formula & symmetry & method & remark & net magnetization [μB/atom] \\
\hline
MgMn2Ni3Ge3 & Pnma & r2SCAN & the magnetic order is undecided & 0.03 \\